Simulation summary

When TiIr4Zn2Sn in P4/mmm is calculated with DFT (r2SCAN), the interband ε2 averaged over 800–2500 nm is 23.
When Sr6AmO8 in Fm-3m is calculated with DFT (r2SCAN), the conduction-band effective mass is 5.00 m_e.